Simulation summary

In experiments on LaPt5 (P6/mmm), the band gap is 0 eV (CaCu5 type, a metal, no gap). According to r²SCAN, LaPt5 (space group P6/mmm) has a calculated band gap of 0.00 eV. According to r²SCAN, Al3Co2Ge2Re (space group P-1) has a density of 7.95 g/cm³, a cohesive energy of 4.67 eV/atom and a states at Fermi level of 0.279 per eV per atom.